| crystal | symmetry | system | theory | remark | result |
|---|---|---|---|---|---|
| AuCdSn2 | #164 | Pb_Cd, 1 in 9 | PBE+D3(BJ) | - | average DOS within approximately ±0.4 eV of the Fermi level 0.356 states/eV per atom |
| Cu3Al5 | Pmm2 | Ga substituting for Al (site 3 of 4), 20% Ga | DFT-PBE | - | average DOS within approximately ±0.4 eV of the Fermi level 0.328 states/eV per atom |
| NbWSe3Te | #156 | - | PBE+D3(BJ) | doubtful: the average over energy may be far from the value at the Fermi level itself, and can even change the other way | average DOS within approximately ±0.4 eV of the Fermi level 0.485 states/eV per atom |
| YGa2 | #191 | neutral Ga_i, 24-atom cell | DFT (r2SCAN) | - | average DOS within approximately ±0.4 eV of the Fermi level 0.304 states/eV per atom |
| Co3NiSi8 | #221 | neutral V_Co, 24-atom cell | DFT (LDA) | - | average DOS within approximately ±0.4 eV of the Fermi level 0.272 states/eV per atom |
| Fe2OSe | #65 | - | DFT-PBEsol | - | average DOS within approximately ±0.4 eV of the Fermi level 1.049 states/eV per atom; maximum local spin moment 2.526 μ_B |
| C14 Mg2Y | #194 | neutral Y_Mg (site 1 of 2), 36-atom cell | DFT-PBEsol | - | average DOS within approximately ±0.4 eV of the Fermi level 1.119 states/eV per atom |
| HfZr3C3N | #160 | W_Hf, 1 in 4 | DFT-PBE | - | average DOS within approximately ±0.4 eV of the Fermi level 0.229 states/eV per atom |
| BaSrSi4 | #10 | Al_Si (site 1 of 2), 1 in 16 | DFT-PBE | - | average DOS within approximately ±0.4 eV of the Fermi level 0.333 states/eV per atom |
| Sr4PtAu3As4 | #194 | neutral O_i, 24-atom cell | DFT (LDA) | - | average DOS within approximately ±0.4 eV of the Fermi level 0.177 states/eV per atom |
| CoNi3Si8 | Pmmm | - | DFT-PBE | - | average DOS within approximately ±0.4 eV of the Fermi level 0.186 states/eV per atom |
| fluorite-type CoSi2 | Fm-3m | Pd substituting for Co, 12.5% Pd | DFT-PBE | - | average DOS within approximately ±0.4 eV of the Fermi level 0.326 states/eV per atom |